Computed values

## Co2Au10In3Sn (Cm)
PET-OMat-S (machine-learned potential) results
remark: doubtful: the cell and its end members may not have kept one structure
energy of mixing from CoAu5In2 and CoAu5Sn2 in the Pm structure: 4.717 meV/atom

## rhombohedral Pt₃NiSe₈ (R3̄m), cobalt at the platinum position (Co_Pt), on 1 of 12 sublattice sites
r²SCAN+rVV10 results
substitution energy: 0.36 eV

## tetragonal FePt₂Ni (P4/mmm)
vdW-DF2 results
density of states within about 0.4 eV of the Fermi level: 1.046 states/eV per atom
spin polarisation near the Fermi level: -47.02 %
largest spin moment on one atom: 2.959 μB

## cubic ZrCoNiZn (F4̄3m), (110) facet, film thickness 8.5 Å
HSE06 results
calculated band gap: 0.00 eV

## W2Ir3RhAl2 (I4mm)
HSE06 results
energy of formation: -0.76 eV/atom

## triclinic Au₈ZnAl₂ (P1̄)
PBEsol results
remark: without LO-TO splitting
top optical phonon: 306 cm-1

## rhombohedral BiInO₃ (bismuth indate) (R3c), gallium at the indium position (Ga_In), on 1 of 8 sublattice sites
r²SCAN+SOC results
calculated widest gap near the Fermi level: 3.083 eV
calculated gap between filled and empty levels: 3.083 eV

## trigonal TaTi₂O₆ (P3̄1m), (112̄0) facet, film thickness 7.4 Å
HSE06 results
ionization energy: 4.59 eV

## rhombohedral SrMg₂Rh (R3m), (112̄0) facet, film thickness 4.6 Å
r²SCAN+SOC results
work function: 3.13 eV

## trigonal CsCaSbCl₆ (P312), neutral chlorine vacancy defect (v_Cl), simulation box of 27 atoms
PBEsol results
remark: doubtful
calculated widest gap near the Fermi level: 1.701 eV

## rhombohedral SrLa₂HfO₆ (R3), neutral strontium vacancy defect (v_Sr), 40-site supercell, all Δμ = 0 relative to the elemental phases
HSE06 results
remark: doubtful: it includes the strain energy of another functional's geometry
defect formation energy: 9.37 eV

## Cr2Rh5 (C2/c), (001) surface, 13.5 Å film
PBEsol results
net moment: 0.14 μB/atom

## Ta₄SnC₂P, (112̄0) thin film, ≈8-Å-thick layer, indices in the ordered crystal's lattice basis
PBEsol results
density of states within about 0.2 eV of the Fermi level: 0.594 states/eV per atom

## hexagonal TiS (titanium(II) sulfide) (P6̄m2), tellurium at the sulfur position (Te_S), on 1 of 27 sublattice sites
GFN1-xTB (tight binding) results
density of states within about 0.4 eV of the Fermi level: 2.929 states/eV per atom

## tetragonal Ba₄Ca₅ (I4/mmm), neutral calcium self-interstitial (Caᵢ), simulation box of 27 atoms
r²SCAN results
largest shift of a host atom: 1.630 Å

## 4H-ZnS (P63mc), Te substituting for S (site 1 of 2), 1 in 16
DD-r²SCANH+SOC results
calculated widest gap near the Fermi level: 3.238 eV
calculated gap between filled and empty levels: 3.238 eV
experiment: undoped ZnS (4H, P63mc): band gap 3.85 eV